First-principles data

Crystal, System, Theory, Remark, Result
a-HfO2 (6.7 OH/nm²), "reaction [C2H4S2]H* + Hf(NMe2)4 → [C2H4S2]Hf(NMe2)3* + HNMe2 (Hf(NMe2)4 = tetrakis(dimethylamido)hafnium) at a full inhibitor layer of 1,2-ethanedithiol (bound by ethanedithiol + OH* → C2H5S2* + H2O; 3.3 per nm²), 1.19 nm² cell", rev-vdW-DF2//r2SCAN+rVV10, not checked against measurements; one patch of a glass that a learned potential made, ΔE‡ relative to the separated reactants -0.45 eV; energy barrier with respect to the adsorbed state 0.24 eV; adsorbed-product state energy with respect to the isolated reactants -1.50 eV; E(separated products) − E(separated reactants) -0.77 eV
bare W(110), "reaction MoO2(acac)2 → C10H13MoO6* + H* (by C-H scission; MoO2(acac)2 = bis(acetylacetonato)dioxomolybdenum) at a full inhibitor layer of acetic acid (bound by AcOH → C2H3O2* + ½ H2; 7.4 per nm²), less one molecule per cell,, 1.48 nm² cell", optB88-vdW//r2SCAN+rVV10, not checked against measurements, "ΔE‡ relative to the separated reactants 0.89 eV; energy barrier with respect to the adsorbed state 1.83 eV; ΔE_TS = E_TS(with inhibitor) − E_TS(without inhibitor), best site on each surface 6.07 eV"
pristine Ru(0001), "reaction [C4H11O3Si]H* + HfCp(NMe2)3 → [C4H11O3Si]Hf(C5H5)(NMe2)2* + HNMe2 (HfCp(NMe2)3 = (cyclopentadienyl)tris(dimethylamido)hafnium) at a full inhibitor layer of butyltrihydroxysilane (bound by Si(nBu)(OH)3 → SiC4H11O3* + ½ H2; 5.1 per nm²), 1.57 nm² cell", rev-vdW-DF2//r2SCAN+rVV10, "not checked against measurements; from a constrained structure, not a true saddle", ΔE‡ relative to the separated reactants 3.72 eV; energy barrier with respect to the adsorbed state 4.36 eV